| formula | case | theory | remark | result |
|---|---|---|---|---|
| the gas-phase ion-pair formation e⁻ + [CuBr]2 → CuBr⁺ + CuBr⁻ + e⁻ | - | B2GP-PLYP-D3(BJ)//ωB97X-D3(BJ) | not checked against measurements | minimum energy thermochemically required for the reaction at 0 K 10.56 eV |
| Cl/Si(001)-(2×1) | reaction H2(g) + Cl* → H* + HCl(g) (exchange with a surface group; the two bonds swap partners) at a surface Si atom, surface cell area 2.36 nm² | r²SCAN+rVV10 | not checked against measurements | activation energy with respect to the adsorbed reactant 1.99 eV; TS energy vs. separated reactants 1.96 eV; backward barrier from the adsorbed products 1.32 eV |
| AlHF2 adsorbed on Al/Ir-terminated IrAl(110) | - | optB88-vdW//rev-vdW-DF2 | the same calculation in rev-vdW-DF2 missed its lab check on binding energies; a bond is so stretched that an adsorbate may be little more than its pieces | adsorption free energy in the harmonic approximation at 200 °C and 10 Pa -1.67 eV; adsorption free energy in the harmonic approximation at 300 °C and 10 Pa -1.41 eV; adsorption free energy in the harmonic approximation at 400 °C and 10 Pa -1.15 eV |
| m-HfO₂ | substitutional Mo on the Hf site, net magnetization 2 μB (q = 0), 3 μB (q = -1) | DD-r²SCAN | - | trap level Et − Ev (−1/0) 4.27 eV; trap depth Ec − Et (−1/0) 2.31 eV |
| gas-phase reaction Ru(MeCp)2 → Ru(cyclo[C(CH2)CHCHCHCH])(MeCp) + H | - | a collision-limit estimate on ωB97M-V//PBE0-D3(BJ) with Lindemann falloff | not checked against measurements | log10(k_max / s⁻¹) at 300 °C in 100 Pa N₂, with k_max an upper bound on the rate constant -18.5 |
| diamond-cubic Ge | Rh at a substitutional site, at the experimental lattice parameters, charge state -1 | r²SCAN | such values missed their lab check; one k-point can split like atoms by about 0.3 eV | germanium 2p initial-state chemical shift in binding energy, referenced to the perfect lattice and averaged over the 2 atoms in the lower-valued of 2 distinct sets lying 4.1 Å from the centre of the defect -0.31 eV; initial-state ΔEB(Ge 2p) w.r.t. perfect crystal (avg. of 2 atoms at r = 4.1 Å from defect center, higher-valued of 2 site types at this r) -0.21 eV; initial-state Ge 2p core-level binding-energy shift relative to the perfect crystal, averaged over 2 atoms 4.2 Å from the defect center -0.45 eV |
| Ta adatom on a free-standing 1H-WS₂ monolayer containing a single top-layer S vacancy | adsorption from the upper side, 80 sheet atoms per supercell | HSE06+rVV10 on r²SCAN+rVV10 geometries | - | HOMO energy relative to the vacuum level on the atom's side -4.79 eV; absolute LUMO level on the vacuum scale, atom side -3.59 eV |
| interstitial fluorine in amorphous indium gallium oxide (In:Ga = 3:1) | fluoride site at q = -1, F–In bond lengths 2.20 and 2.24 Å, Fermi level at the CBM, referenced to ½F₂ | HSE06 (relaxed in HSE06) | a learned potential made the glass; not checked against measurements; one site in one model | E_form, charge state -1 -2.97 eV |
| aqueous cleavage of the Si-O bond of SiF2-O in the ring SiF2O(SiH2O)3 (a cluster model of SiO2) by OH⁻ | with 3 extra explicit water molecules and 1 M etchant, via an associative route | ωB97M-V/SMD//B3LYP-D4 | this method missed its lab check | largest free energy barrier at 25 °C measured from the reactants or any preceding minimum 66.3 kJ/mol; lg(k/s⁻¹) per bond from Eyring theory at 25 °C and c(etchant) = 1 mol/L 1.2 |
| SiCl₃ on the (111) surface of nickel | - | RPBE//rev-vdW-DF2 | the same calculation in rev-vdW-DF2 missed its lab check | formation energy relative to HCl(g), SiH₄(g) and H₂(g) -2.32 eV |
| low-density a-InGaZnO₄ model with ρ = 5.24 g·cm⁻³ | O atom (bonded to 2 In and 1 Ga; 3.35 Å from the defect) at an O vacancy (charge 0; the missing O was bonded to 1 In, 1 Ga and 1 Zn; nearest metals Ga at 1.5 Å, Zn at 1.7 Å, In at 2.3 Å, Zn at 3.0 Å and Zn at 3.2 Å) | LAK on r²SCAN geometries | such values missed their lab check; a learned potential made the glass; the structure isn't a minimum in HSE06 | NQCC C_Q for ¹⁷O 2.93 MHz |
| c-[C(CH(CH₂)(CH₃))CHCC(CH₃)(O)CHCH] adsorbed on Ru(101̄5) | - | RPBE//rev-vdW-DF2 | the same calculation in rev-vdW-DF2 missed its lab check | formation energy relative to CH₄(g), H₂O(g) and H₂(g) 11.50 eV |
| Si₀.₅Ge₀.₅(100)-2×1 surface with one chlorine atom bonded to each end of every dimer | reaction Ge2H6 → GeH2(GeH3)* + H*, 1.22 nm² surface unit cell | r²SCAN+rVV10 | this method missed its lab check on barriers; one random arrangement of the alloy | apparent activation energy relative to the separated reactants 1.42 eV |
| 4H-SiC | O at an interstitial site neighboring a C interstitial, 4H polytype, charge 0, C1 symmetry, local vibrational mode: the 3rd highest of 6, shared by the defect's C and O | PBEsol at r²SCAN's lattice | - | harmonic frequency 1012 1/cm |
| a-Si₃N₄ slab terminated by NH₂ (4.3 nm⁻²) and NH (4.3 nm⁻²) | reaction [C4H8O]* + Ru(chd)(CO)3 → [C4H8O]Ru(chd)(CO)2* + CO (Ru(chd)(CO)3 = tricarbonyl(1,3-cyclohexadiene)ruthenium) at a full inhibitor layer of butanal (bound by butanal → C4H8O*; 0.9 per nm²), surface cell area 1.16 nm², p = 10 Pa | transition-state theory on HSE06-D3(BJ)//r²SCAN+rVV10 | not checked against measurements; a structure isn't fully relaxed; from a constrained structure, not a true saddle; its edge-sharing tetrahedra may be unusually reactive; one patch of a glass that a learned potential made; the slab has a lower form; with estimated vibrations | log10[k(250 °C)/s⁻¹] for the adsorbed precursor state reacting -29.0 |
| Mo(110) with a terrace O density of 3.6 per nm² | etch step *MoO2 + *O → MoO3(g) (the Mo is an adatom, and takes O from the terrace), surface unit cell of 1.12 nm² | r²SCAN+rVV10 | not checked against measurements | ΔE_rxn including desorption of the products 7.55 eV; ΔEr for forming the adsorbed products, before they desorb 1.03 eV; ΔE_des of the gaseous product 6.52 eV |